Q: What does rev-vdW-DF2 give for neutral interstitial Ga in Ba-Ca-Ga compound Ba3CaGa3 (space group P63/mmc) (42-atom cell)?
A: The electronic DOS in a window of about ±0.4 eV centered on the Fermi energy is 0.602 states/eV per atom.

Q: What does r2SCAN meta-GGA give for Fe3InPb2 (space group Cmmm)?
A: The unit-cell parameter a is 5.424 Å, the b-axis lattice constant is 9.386 Å, the unit-cell edge length c is 4.705 Å, the calculated density is 9.660 g/cm3, the average nearest-neighbor distance is 2.749 Å and the mean bond length at the Pb site for 6-fold coordination is 2.826 Å.

Task: estimate the r2SCAN meta-GGA result for a (100) slab of ErSF (space group P4/nmm) (3.7 Å film) (remark: not the ground state).
Answer: calculated energy gap 1.39 eV

Q: What does PET-OMAD-S (machine-learned potential) give for a (100) slab of Ba-Sc-Au compound BaScAu (space group P4/nmm) (12.0 Å film)?
A: The surface energy γ is 0.67 J/m2.

Q: What does N12-SX give for neutral interstitial As in beryllium arsenide BeAs2 (space group P21/c) (48-atom cell)?
A: The calculated maximum gap around the Fermi energy is 1.023 eV, the calculated HOMO-LUMO gap is 1.023 eV, the M_tot per cell is 1 Bohr magnetons and the largest local spin magnetic moment μ_spin is 0.340 Bohr magnetons.

Task: estimate the optB86b-vdW result for a (001) slab of Sn-Hg-Bi compound Sn2HgBi2 (space group P-1) (17.2 Å film).
Answer: calculated energy gap 0.00 eV

Task: estimate the r2SCAN meta-GGA result for Hg on the Al site (site 3 of 8) in Ti-Ta-Mo-Al compound Ti2TaMoAl8 (space group Pmm2) (1 in 16).
Answer: electronic DOS in a window of about ±0.4 eV centered on the Fermi energy 0.486 states/eV per atom

Q: What does r2SCAN meta-GGA give for In7AlSb8 (space group P1)?
A: The calculated maximum gap around the Fermi energy is 0.245 eV and the calculated HOMO-LUMO gap is 0.245 eV.

Task: estimate the PBEsol+D3(BJ) result for ordered AlP0.5As0.5 (space group P-6m2) (remark: doubtful: it includes the strain energy of another functional's geometry).
Answer: enthalpy of formation -0.33 eV/atom

Q: What does OFR2 give for the Nb-V-Ru compound Nb2V3Ru (space group Cmmm)?
A: The calculated energy gap is 0.00 eV.

Task: estimate the GGA-PBEsol result for a (001) slab of iridium indium oxide IrInO4 (space group P2/c) (10.6 Å film).
Answer: electronic DOS in a window of about ±0.2 eV centered on the Fermi energy 0.713 states/eV per atom

Task: estimate the GGA-PBEsol result for a (100) slab of barium dysprosium nickel oxide BaDy2NiO5 (space group Immm) (3.7 Å film).
Answer: average nearest-neighbor distance 2.147 Å, film thickness t from the outermost nuclear positions 2.706 Å and shortest interatomic distance d_min 2.021 Å